Calculations on hexagonal MgAg$_{3}$Al$_{2}$ (#194) with r²SCAN yield an ε′(633 nm) of -16 and an imaginary part of the dielectric constant at a wavelength of 633 nm of 20.